According to rev-vdW-DF2, Ru in place of one Pd atom 2.3 Å below the Pd(111) surface (remark: magnetic, but relaxed without spin) has a Δz of Ru from the topmost clean-surface atoms (positive outward) of -2.27 Å, a Ru off-centering distance of 0.00 Å, a shortest d(Ru–Pd) of 2.72 Å, a net charge on ruthenium (Bader partitioning) of 0.36 e and a Δr_max (host atoms) of 0.05 Å.
At the rev-vdW-DF2//r2SCAN+rVV10 level, the etch step (*Si)2(*SiCl)Si• + CH3F(g) → (*Si)2(*SiCl)SiF + CH3(g) (the dangling bond taking F from CH3F) on (100) silicon with a 2×1 dimer reconstruction and every dimer atom singly Cl-terminated (simulation box with 1.18 nm² in-plane area) (remark: r2SCAN+rVV10 missed its lab check on barriers; semilocal DFT tends to lower or remove radicals' barriers) shows an E(TS) − E(adsorbed reactants) of 0.41 eV, a ΔETS vs. isolated reactants of 0.20 eV, a backward activation energy Ea,b (adsorbed products as reference) of 1.01 eV and an overall reaction barrier, taken as the greatest climb from any state to a later one on the energy profile including desorption of 0.41 eV.
According to r2SCAN+rVV10, a freestanding corundum-type Al2O3 (α phase, R-3c) nanosheet with (0001) faces and a thickness of 8 cation layers (indexing cell 4.8 Å × 4.8 Å × 13.0 Å, O-to-NH substitution density of 1 per 20 Å² per side) (remark: not checked against measurements) has a cation layer 1 effective coordination number (layers numbered from the surface, mean of top and bottom) of 4.3, a cation layer 2 effective coordination number (layers numbered from the surface, mean of top and bottom) of 5.9, a cation layer 3 effective coordination number (layers numbered from the surface, mean of top and bottom) of 5.8 and a cation layer 4 effective coordination number (layers numbered from the surface, mean of top and bottom) of 5.8.
According to DFT (r2SCAN), a Ga atom (neighbours O at 1.83, 1.83 and 1.86 Å; H at 1.67 Å; nearest metal In at 3.03 Å; 1.67 Å from the defect) at an O vacancy holding two H (charge +2; as one H on metal and a hydroxyl; the missing O was bonded to 2 In, 1 Ga and 1 Zn; nearest metals Ga at 1.7 Å, Zn at 2.0 Å, In at 2.6 Å, In at 2.9 Å and Ga at 3.1 Å) in amorphous InGaZnO4 with a low mass density of 5.53 g cm⁻³ (remark: not checked against measurements; a learned potential made the glass; without the cell's charged background, about 0.2 eV higher per unit of positive charge; with the core hole its sign may differ) has an initial-state contribution to the Ga 1s binding energy shift from the average over Ga atoms in the defect-free film of 0.73 eV and a Ga 1s BE shift (initial state only, same atom, defective minus pristine) of 0.46 eV.
According to LAK on r2SCAN+rVV10 geometries, 2H-WSe2 (P63/mmc) with As on 6.25% of the Se sites (2.0×10²¹ cm⁻³) (bulk layered crystal, periodic array of neutral dopants, at the undoped r2SCAN+rVV10 lattice, no spin-orbit coupling) (remark: not checked against measurements) has a Fermi level position below the VBM in a rigid-band model of the undoped host with the same number of holes of 0.466 eV and a Fermi-level density of states N(EF) for the same number of holes in rigid host bands of 1.1e+22 per eV per cm³.
At the DFT (r2SCAN) level, Cu substituting for Al at the Σ9 (221)[1-10] symmetric tilt grain boundary in CsCl-type NiAl (replacing Al at the most compressed boundary site, coverage of one solute atom per 0.74 nm²) (remark: not checked against measurements) shows an energy of the segregated solute minus that of the solute on a substitutional site in bulk NiAl of 0.14 eV.
At the HSE06-D3(BJ)//r2SCAN+rVV10 level, the reaction GaH(g) → GaH* (adsorption of a growth species) on H-covered AlN(000-1) (H on three top atoms in four, 1.00 nm² cell) (remark: not checked against measurements) shows an adsorption energy (negative if bound) of -1.63 eV.
At the ωB97M-V//ωB97X-D3(BJ) level, the gas-phase dissociative ionization e⁻ + Si(tBu)F3 → Si(tBu)F2 + F⁺ + 2 e⁻ (remark: not checked against measurements) shows a minimum energy thermochemically required for the reaction at 0 K of 24.45 eV.
At the PBE0-D3(BJ)/SMD//B3LYP-D4 level, the cleavage of the Al–O bond by H2SO4 in water for the Al(OH)2(H2O)-OAl(OH)2(H2O) cluster model of Al2O3 (3 extra explicit H2O, [preassociated etchant] = 1 M, via initial coordination of the entering group to the metal) (remark: this method missed its lab check; in ωB97M-V/SMD it lies below a neighboring minimum, so is no barrier from that side; includes the metal's uptake of water; the metal may hold too few waters; forms with a further bridge, which can be much lower, were left out) shows a Gibbs free energy of the first transition state (Al-O bond formation) relative to the separated reactants at 25 °C of -37.7 kJ/mol.
At the HSE06 on r2SCAN geometries level, a Ga atom (bonded to 5 O; 3.12 Å from the defect) at an O vacancy (charge 0; the missing O was bonded to 3 Ga; nearest metals Ga at 1.5 Å, Ga at 1.9 Å, Ga at 2.5 Å, Ga at 3.1 Å and Ga at 3.5 Å) in amorphous GaZnO_x (Ga/Zn = 5/1) (remark: such values missed their lab check; a learned potential made the glass) shows a gallium-71 quadrupolar coupling C_Q of -22.1 MHz.
At the r2SCAN+rVV10 level, PhSH adsorbed on hydroxylated anatase TiO2(001), with 4.7 terminal OH per nm² (molecularly adsorbed at 0.78 per nm²) (remark: not checked against measurements; the real surface's reconstruction is left out) shows an adsorption energy, negative when adsorption is favourable of -0.82 eV.
According to transition-state theory on HSE06-D3(BJ)//r2SCAN+rVV10, the etch step (*O)SiF3 + CHF3(g) → *OCHF2 + SiF4(g) (CHF3 breaking the last Si-O back bond; once the site has reacted with 2 HF) on hydroxylated (101) face of α-cristobalite (SiO2) bearing 4.9 Q³ silanols per nm² (simulation box with 1.63 nm² in-plane area) (remark: r2SCAN+rVV10 missed its lab check on barriers) has a common logarithm of the rate in s⁻¹ per empty site for crossing the barrier from the gas at 1 Torr and 25 °C of -42.7, a common logarithm of the rate in s⁻¹ per empty site for crossing the barrier from the gas at 1 Torr and 250 °C of -24.5, a common logarithm of the rate in s⁻¹ per empty site for crossing the barrier from the gas at 1 Torr and 600 °C of -14.6, a log10 of the forward rate constant (s⁻¹) at 25 °C, starting from the adsorbed reactant of -36.5, a log10 of the forward rate constant (s⁻¹) at 250 °C, starting from the adsorbed reactant of -16.6 and a log10 of the forward rate constant (s⁻¹) at 600 °C, starting from the adsorbed reactant of -6.0.
According to HSE06-D3(BJ)//r2SCAN+rVV10, butyl(dimethylamino)dimethylsilane adsorbed on a-Si3N4 with 4.3 NH2/nm² and 4.3 NH/nm² (2.33 nm² of surface per supercell) (remark: not checked against measurements; one patch of a glass that a learned potential made; the slab has a lower form) has a molecular E_ads, negative for exothermic adsorption of -0.92 eV.
At the DFT (r2SCAN) level, interstitial O in non-crystalline In-Ga oxide of metal ratio In:Ga = 3:1 (site with a peroxide configuration at q = 0, one O bonded to two In (2.20, 2.24 Å), the other to Ga (1.89 Å) and In (2.14 Å), EF at the CBM, referenced to ½O2) (remark: a learned potential made the glass; not checked against measurements, and a related check on crystals missed; a single hole may be bound too weakly; one site in one model) shows a formation energy in charge state -1 of 0.24 eV.
According to DFT-PBEsol, the band of the antisymmetric deformation of CH3 bonded to Si (6 modes per cell) at the reacting site after the step Si-H* + SiMe3(NMe2) → Si-SiMe3* + HNMe2 on Si0.5Ge0.5(100)-(2×1) at 1 ML H coverage (one H on each dimer atom) (computational cell 1.2 nm² in area) (remark: one random arrangement of the alloy; the product may have lower forms) has an intensity-weighted band centre (harmonic) of 1374 cm-1.
At the ωB97M-V//PBE0-D3(BJ) level, the gas-phase reaction Ru(hfac)2(CO)2 → Ru(hfac)2(CO) + CO (hfac: hexafluoroacetylacetonate) (remark: this method missed its lab check) shows a reaction enthalpy ΔrH at T = 298 K of 164.1 kJ/mol.